titanium sulfide (TiS) (P-6m2), uniaxial [0001] strain of -1% by GGA-PBEsol (remark: doubtful) -> density of states N(E) averaged over approximately EF ± 0.2 eV 0.198 states/eV per atom